Calculated properties

formula, system, functional, remark, average initial-state O 1s core-level binding energy shift relative to the same atoms in the defect-free structure [eV]
am-InGaZnO4, "12 O atoms (those within 4 Å of the defect) at an O vacancy (charge +2; the missing O was bonded to 1 In, 1 Ga and 2 Zn; nearest metals Zn at 2.2 Å, Zn at 2.4 Å, In at 2.4 Å, Ga at 3.0 Å and In at 3.6 Å)", r²SCAN, "not checked against measurements; a learned potential made the glass; includes a lasting rearrangement of the glass; without the cell's charged background, about 0.2 eV higher per unit of positive charge", 0.05